Relaxed structures from a DFT study of one Re atom on free-standing monolayer 1T-HfSe2 with two Se vacancies, one in each face and as close as they can be

They can include metastable forms and reference structures, such as a clean host or a free molecule. Learned potentials proposed many of the starting structures, and made any amorphous part.

A slab (Hf16ReSe30, net moment 3 μB), relaxed in r2SCAN+rVV10:
47
Lattice="15.019 0 0 -7.5095 13.0068 0 0 0 17" pbc="T T F"
Se 0.857 2.773 6.781
Se -4.697 12.388 6.784
Se 4.747 2.76 6.861
Se -0.942 5.976 6.866
Se 2.855 5.996 6.867
Se 10.312 5.974 6.913
Se -2.822 9.232 6.868
Se 0.977 9.254 6.922
Se -0.907 12.509 6.867
Se 8.503 2.722 6.974
Se 12.292 2.672 6.998
Se 6.592 6.032 6.974
Se 8.443 9.342 7.002
Se 4.705 9.362 7.054
Se 2.934 12.427 7.053
Hf 2.61 1.525 8.362
Hf -2.821 4.889 8.42
Hf 0.98 4.888 8.394
Hf -4.701 8.147 8.423
Hf -0.959 8.137 8.388
Hf -2.803 11.442 8.398
Hf 6.497 1.677 8.457
Hf 10.359 1.653 8.534
Hf 4.684 4.814 8.456
Hf 8.438 4.89 8.512
Hf 2.801 8.056 8.471
Hf 6.593 8.17 8.538
Hf 0.852 11.433 8.472
Hf -0.726 1.78 8.662
Hf -6.348 11.514 8.667
Hf 4.423 11.244 8.862
Se 4.644 0.548 9.978
Se 12.337 0.549 10.018
Se 8.435 0.562 10.034
Se 2.779 3.776 9.977
Se 6.561 3.807 10.049
Se 0.918 7.048 9.984
Se -2.797 7.074 9.987
Se 4.687 7.052 10.035
Se -0.962 10.305 9.985
Se 6.628 10.438 10.02
Re 1.062 0.636 10.119
Se 10.366 3.836 10.055
Se -0.876 3.912 10.086
Se 8.489 7.086 10.056
Se -4.576 10.319 10.089
Se 2.627 10.207 10.219

A slab (Hf16ReSe30, net moment 3 μB), relaxed in r2SCAN+rVV10:
47
Lattice="15.019 0 0 -7.5095 13.0068 0 0 0 17" pbc="T T F"
Se 12.105 2.735 6.81
Se 0.99 2.826 6.753
Se -0.932 6.004 6.823
Se -2.827 9.259 6.838
Se -4.66 12.456 6.814
Se 2.865 6.027 6.911
Se 10.232 5.964 6.853
Se 8.378 9.214 6.869
Se 1.004 9.283 6.939
Se -0.905 12.517 6.928
Se 4.624 2.693 7.014
Se 8.434 2.693 7.005
Se 6.526 5.984 7.007
Se 4.715 9.382 7.081
Se 2.968 12.425 7.091
Hf -0.862 1.941 8.331
Hf -2.852 4.949 8.326
Hf -0.95 8.176 8.346
Hf 0.971 4.934 8.418
Hf 10.315 8.135 8.356
Hf -2.827 11.437 8.441
Hf 6.462 1.666 8.528
Hf 10.357 1.677 8.517
Hf 4.654 4.806 8.525
Hf 8.403 4.885 8.518
Hf 2.819 8.084 8.521
Hf 6.594 8.169 8.547
Hf -6.386 11.375 8.466
Hf 0.875 11.454 8.514
Hf 2.401 1.431 8.573
Hf 4.5 11.267 8.899
Re 0.287 0.304 9.839
Se -2.823 7.079 9.919
Se 4.575 0.518 10.032
Se 12.464 0.6 10.007
Se 2.697 3.766 10.021
Se 10.381 3.845 10.019
Se -0.963 3.93 9.961
Se 0.89 7.08 9.992
Se 8.501 7.082 10.035
Se -4.634 10.273 10.02
Se -0.961 10.292 9.995
Se 8.46 0.578 10.067
Se 6.551 3.81 10.103
Se 4.68 7.055 10.076
Se 6.668 10.379 10.091
Se 2.673 10.246 10.247

A slab (Hf16ReSe30, net moment 3 μB), relaxed in r2SCAN+rVV10:
47
Lattice="15.019 0 0 -7.5095 13.0068 0 0 0 17" pbc="T T F"
Se 12.126 2.68 6.808
Se 4.763 2.752 6.797
Se -0.96 5.95 6.843
Se 10.309 5.954 6.837
Se -2.839 9.204 6.843
Se 8.382 9.165 6.808
Se 0.885 2.639 6.883
Se 8.433 2.708 6.894
Se 2.84 5.994 6.872
Se 6.559 5.952 6.894
Se 0.968 9.233 6.893
Se -4.784 12.457 6.883
Se -0.901 12.473 6.872
Se 4.713 9.323 6.986
Se 2.919 12.43 6.986
Hf 2.982 1.724 8.218
Hf 10.339 1.633 8.447
Hf 13.966 1.746 8.415
Hf 0.937 4.89 8.381
Hf 12.158 4.899 8.418
Hf -0.932 8.136 8.364
Hf 6.582 8.142 8.446
Hf 10.32 8.083 8.418
Hf 8.492 11.226 8.415
Hf -2.809 11.378 8.381
Hf 6.639 1.616 8.473
Hf 4.716 4.945 8.473
Hf 8.428 4.868 8.452
Hf 2.825 8.132 8.474
Hf 0.944 11.391 8.474
Hf 4.679 11.375 8.708
Re 6.748 12.569 9.847
Se 4.595 0.552 9.918
Se 2.773 3.707 9.918
Se -0.932 3.802 9.978
Se 6.558 3.789 10.017
Se 10.317 3.824 9.992
Se -2.825 7.043 9.971
Se 0.904 7.023 9.963
Se 8.468 7.027 9.992
Se -4.685 10.303 9.978
Se -0.977 10.282 9.963
Se 8.412 0.526 10.051
Se 4.659 7.026 10.05
Se 2.772 10.274 10.136
Se 12.059 0.714 10.203
Se 6.645 10.089 10.203

A slab (Hf16ReSe30, net moment 3 μB), relaxed in r2SCAN+rVV10:
47
Lattice="15.019 0 0 -7.5095 13.0068 0 0 0 17" pbc="T T F"
Se 8.565 8.973 6.628
Se -4.447 12.453 6.554
Se 4.757 2.786 6.74
Se -2.758 9.091 6.787
Se 0.941 9.227 6.818
Se 4.686 9.393 6.82
Se -0.823 12.525 6.788
Se 2.726 5.901 6.869
Se 6.565 5.973 6.88
Se 2.825 12.665 6.949
Se 8.449 2.776 7
Se -1.003 5.795 6.98
Se 10.369 5.834 6.993
Se 0.569 2.129 7.129
Se 12.16 2.656 7.251
Re 7.059 12.795 7.823
Hf -6.082 11.098 8.003
Hf 2.978 1.616 8.09
Hf 6.593 8.279 8.241
Hf 2.882 8.199 8.342
Hf -2.636 11.324 8.252
Hf 6.577 1.65 8.443
Hf 4.643 4.963 8.414
Hf -4.574 8.017 8.432
Hf -0.864 8.088 8.374
Hf 0.984 11.369 8.403
Hf 0.877 4.862 8.528
Hf 4.655 11.637 8.496
Hf 8.37 4.957 8.574
Hf 10.182 1.7 8.722
Hf 12.163 4.872 8.728
Hf 13.715 1.668 9.121
Se 6.859 10.752 9.575
Se 4.546 0.481 9.829
Se 2.806 3.597 9.844
Se 4.75 7.144 9.9
Se -4.548 10.317 9.883
Se -0.902 10.277 9.922
Se 6.472 3.804 10.022
Se 1.001 7.021 9.962
Se 8.386 7.224 9.964
Se 2.813 10.273 9.972
Se 8.25 0.482 10.075
Se -2.756 7.146 10.08
Se 10.206 3.894 10.228
Se 11.812 0.502 10.446
Se -0.892 3.962 10.364

A slab (Hf16ReSe30, net moment 3 μB), relaxed in r2SCAN+rVV10:
47
Lattice="15.019 0 0 -7.5095 13.0068 0 0 0 17" pbc="T T F"
Se 4.825 2.788 6.753
Se 0.83 2.656 6.91
Se 2.818 5.979 6.925
Se 0.947 9.224 6.898
Se -0.961 12.457 6.933
Se 8.459 2.743 7.005
Se 12.132 2.762 6.981
Se -1.002 5.953 6.966
Se 6.609 5.954 7.008
Se 8.461 9.104 7.038
Se -2.881 9.189 6.981
Se 4.802 9.269 6.979
Se -4.965 12.434 6.994
Se 2.923 12.517 6.968
Se 10.321 5.956 7.081
Re 7.211 12.731 7.163
Hf 3 1.766 8.101
Hf 5.097 11.603 8.427
Hf 6.624 1.58 8.487
Hf 13.884 1.661 8.535
Hf 0.905 4.865 8.454
Hf 4.68 4.951 8.479
Hf -0.903 8.15 8.483
Hf 2.845 8.229 8.475
Hf -2.859 11.356 8.483
Hf 1.037 11.369 8.472
Hf 10.326 1.598 8.561
Hf -2.816 4.901 8.645
Hf 6.528 8.1 8.582
Hf 8.449 4.857 8.655
Hf -4.668 8.085 8.673
Hf 8.361 11.094 8.669
Se 4.53 0.61 9.909
Se 2.784 3.653 9.919
Se 0.972 7.051 9.994
Se -0.935 10.342 9.995
Se 2.874 10.342 9.987
Se 8.403 0.517 10.072
Se -0.88 3.821 10.132
Se 6.495 3.751 10.061
Se 4.633 7.007 10.089
Se -2.734 7.071 10.147
Se 12.158 0.578 10.187
Se 10.325 3.776 10.163
Se 8.43 7.032 10.177
Se 6.507 10.208 10.248
Se -4.606 10.299 10.19

A slab (Hf16ReSe30, net moment 3 μB), relaxed in r2SCAN+rVV10:
47
Lattice="15.019 0 0 -7.5095 13.0068 0 0 0 17" pbc="T T F"
Se -4.169 12.643 6.366
Se 8.442 8.939 6.853
Se 6.594 5.761 7.045
Se 0.664 2.708 7.081
Se 4.879 2.757 7.063
Se -2.778 9.146 7.076
Se 10.342 5.779 7.207
Se -1.001 5.923 7.212
Se 2.79 5.994 7.154
Se -0.819 12.504 7.215
Se 0.935 9.284 7.288
Se 8.462 2.602 7.387
Se 4.754 9.463 7.449
Se 12.287 2.495 7.512
Se 2.79 12.498 7.468
Hf -5.842 11.321 7.78
Hf 2.7 1.518 8.196
Hf 6.592 7.826 8.412
Hf 10.307 8.103 8.577
Hf -2.897 11.442 8.556
Hf 4.603 4.756 8.713
Hf 0.93 4.864 8.717
Hf -1.008 8.132 8.744
Hf 8.48 4.78 8.823
Hf 12.233 4.813 8.796
Hf 2.77 8.094 8.765
Hf 6.433 1.608 8.854
Hf 0.725 11.387 8.962
Se 6.976 11.832 9.05
Hf -0.623 1.515 9.077
Hf 10.32 1.651 9.079
Hf 4.345 11.452 9.128
Re -5.776 12.828 9.802
Se 2.77 3.645 10.114
Se -4.815 10.281 10.072
Se 4.271 0.506 10.223
Se 4.783 7.037 10.169
Se 8.357 7.134 10.174
Se 6.495 3.794 10.346
Se -2.88 7.045 10.274
Se 0.924 7.011 10.289
Se -1.141 10.258 10.337
Se -0.826 3.757 10.429
Se 8.278 0.535 10.496
Se 10.299 3.891 10.483
Se 12.164 0.593 10.634
Se 2.691 10.196 10.551

A slab (Hf16ReSe30, net moment 3 μB), relaxed in r2SCAN+rVV10:
47
Lattice="15.019 0 0 -7.5095 13.0068 0 0 0 17" pbc="T T F"
Se 0.906 2.757 6.814
Se -0.947 5.944 6.838
Se 8.38 9.131 6.812
Se -2.818 9.213 6.824
Se -4.609 12.466 6.753
Se 12.129 2.663 6.869
Se 10.24 5.895 6.853
Se 2.836 5.979 6.928
Se 0.99 9.249 6.939
Se -0.899 12.489 6.911
Se 4.603 2.674 7.012
Se 8.403 2.675 7.005
Se 6.507 5.973 7.005
Se 4.694 9.38 7.091
Se 2.93 12.413 7.08
Hf -0.946 8.11 8.346
Hf 10.327 8.074 8.329
Hf -6.3 11.304 8.334
Hf 0.941 4.854 8.44
Hf 12.162 4.88 8.356
Hf -2.792 11.394 8.418
Hf 6.445 1.642 8.524
Hf 10.331 1.64 8.544
Hf -0.892 1.803 8.469
Hf 4.633 4.779 8.527
Hf 8.391 4.846 8.516
Hf 2.804 8.052 8.512
Hf 6.589 8.144 8.518
Hf 0.859 11.423 8.522
Hf 2.399 1.378 8.573
Hf 4.457 11.283 8.897
Re 0.37 0.113 9.842
Se -2.831 7.037 9.92
Se 4.568 0.467 10.021
Se 2.695 3.719 10.032
Se 10.341 3.835 10.034
Se -0.971 3.873 10.02
Se 0.882 7.044 9.995
Se 8.479 7.081 10.02
Se -4.627 10.223 9.964
Se -0.974 10.252 9.992
Se 6.71 10.509 10.008
Se 8.408 0.54 10.075
Se 12.279 0.6 10.089
Se 6.534 3.783 10.102
Se 4.688 7.052 10.066
Se 2.66 10.213 10.247

A slab (Hf16ReSe30, net moment 3 μB), relaxed in r2SCAN+rVV10:
47
Lattice="15.019 0 0 -7.5095 13.0068 0 0 0 17" pbc="T T F"
Se 4.839 2.792 6.753
Se 2.809 5.953 6.934
Se 0.964 9.222 6.898
Se -4.784 12.404 6.91
Se -0.911 12.465 6.925
Se 0.787 2.498 6.993
Se 8.471 2.754 7.009
Se 12.125 2.784 7.038
Se -0.982 5.924 6.981
Se 6.615 5.962 7.007
Se 8.469 9.133 6.982
Se -2.845 9.17 6.966
Se 4.802 9.287 6.968
Se 2.928 12.539 6.979
Se 10.328 5.968 7.082
Re 7.132 12.893 7.162
Hf 3.04 1.721 8.1
Hf 5.097 11.626 8.427
Hf 6.637 1.583 8.48
Hf 0.907 4.859 8.483
Hf 4.69 4.954 8.487
Hf -0.892 8.156 8.483
Hf 2.865 8.229 8.473
Hf 8.392 11.201 8.537
Hf -2.833 11.363 8.455
Hf 1.049 11.364 8.475
Hf 10.29 1.61 8.582
Hf -4.664 8.124 8.646
Hf 6.558 8.15 8.561
Hf 13.797 1.703 8.668
Hf -2.832 4.93 8.674
Hf 8.441 4.893 8.656
Se 4.565 0.592 9.919
Se 2.803 3.624 9.908
Se 0.99 7.033 9.996
Se -0.906 10.33 9.995
Se 2.895 10.333 9.987
Se 8.396 0.516 10.089
Se 6.506 3.756 10.062
Se 4.661 7.026 10.073
Se -2.742 7.111 10.148
Se -4.629 10.341 10.133
Se 12.106 0.539 10.247
Se 10.314 3.792 10.178
Se -0.883 3.875 10.19
Se 8.443 7.062 10.164
Se 6.59 10.249 10.187

A slab (Hf16ReSe30, net moment 3 μB), relaxed in r2SCAN+rVV10:
47
Lattice="15.019 0 0 -7.5095 13.0068 0 0 0 17" pbc="T T F"
Se 1.096 2.806 6.733
Se 4.952 2.83 6.723
Se 12.171 2.863 6.655
Se -0.908 6.05 6.842
Se 8.536 2.734 6.87
Se 2.923 6.015 6.939
Se 10.303 6.055 6.909
Se 1.01 9.196 6.938
Se -2.869 9.27 6.904
Se -0.884 12.445 6.913
Se 6.638 5.98 6.997
Se 8.288 9.207 6.955
Se 3.058 12.317 7.009
Se -4.921 12.535 7.037
Se 4.722 9.161 7.138
Re 5.893 12.603 7.425
Hf 3.152 1.815 8.104
Hf -0.932 1.946 8.089
Hf 10.446 1.613 8.312
Hf 6.742 1.597 8.443
Hf -2.802 5.014 8.399
Hf 0.979 4.955 8.38
Hf -0.963 8.207 8.426
Hf 8.03 11.368 8.368
Hf 4.791 4.916 8.541
Hf 8.543 4.863 8.523
Hf -4.706 8.221 8.535
Hf -2.899 11.425 8.472
Hf 1 11.366 8.467
Hf 2.787 8.072 8.603
Hf 6.594 8.019 8.678
Hf 4.697 11.021 8.966
Se 12.574 0.548 9.719
Se 4.681 0.651 9.907
Se 2.807 3.684 9.895
Se -0.879 3.83 9.906
Se 8.605 0.567 9.989
Se 10.472 3.731 9.96
Se 6.659 3.751 10.032
Se 0.858 7.001 10.038
Se -2.8 7.079 10.027
Se -4.805 10.415 9.966
Se -0.969 10.364 9.982
Se 8.547 6.986 10.129
Se 4.671 6.946 10.196
Se 6.704 10.126 10.345
Se 2.601 10.153 10.276

A slab (Hf16ReSe30, net moment 3 μB), relaxed in r2SCAN+rVV10:
47
Lattice="15.019 0 0 -7.5095 13.0068 0 0 0 17" pbc="T T F"
Se 4.917 2.875 6.72
Se 8.556 9.114 6.656
Se -4.543 12.552 6.734
Se -2.734 9.198 6.84
Se -0.926 5.888 6.898
Se 10.385 5.898 6.905
Se 2.817 6.019 6.909
Se 6.626 6.028 6.867
Se 0.95 9.285 6.934
Se -0.849 12.533 6.937
Se 0.875 2.476 7.036
Se 12.108 2.574 6.952
Se 8.488 2.76 6.994
Se 4.677 9.499 7.006
Se 2.776 12.516 7.136
Re 6.341 11.805 7.429
Hf 3.139 1.823 8.101
Hf -6.299 11.23 8.096
Hf 6.609 8.245 8.309
Hf 13.848 1.272 8.367
Hf 4.744 5.042 8.439
Hf -4.579 8.075 8.398
Hf -0.893 8.07 8.422
Hf -2.736 11.378 8.379
Hf 6.643 1.692 8.538
Hf -2.752 4.824 8.53
Hf 0.927 4.785 8.466
Hf 8.472 4.97 8.52
Hf 2.824 8.191 8.463
Hf 0.867 11.386 8.601
Hf 10.23 1.704 8.675
Hf 4.373 11.567 8.967
Se 6.749 10.61 9.724
Se 4.585 0.59 9.893
Se 2.894 3.729 9.903
Se -4.64 10.331 9.909
Se -0.902 3.64 9.961
Se 6.568 3.893 10.029
Se -2.788 7.042 10.024
Se 0.971 6.985 9.977
Se 4.783 7.17 9.985
Se 8.457 7.205 9.957
Se -1.026 10.248 10.035
Se 10.313 3.91 10.125
Se 8.341 0.573 10.193
Se 12.111 0.747 10.344
Se 2.573 10.182 10.274
